First-principles data

DD-RSH-CAM with spin-orbit coupling gives anorpiment (As2S3) (P-1) a theoretical DD-RSH-CAM direct–fundamental gap difference E_g,dir − E_g of 0.29 eV.

DD-RSH-CAM with spin-orbit coupling gives ordered Sr₀.₅Ca₀.₅O₂ (C2/m) a theoretical DD-RSH-CAM direct–fundamental gap difference E_g,dir − E_g of 0.00 eV.

DD-RSH-CAM with spin-orbit coupling gives LiAl3SnSb2 (Imm2) a theoretical DD-RSH-CAM direct–fundamental gap difference E_g,dir − E_g of 0.39 eV.

DD-RSH-CAM with spin-orbit coupling gives MgSiAs₂ (Pna2₁) a theoretical DD-RSH-CAM direct–fundamental gap difference E_g,dir − E_g of 0.24 eV.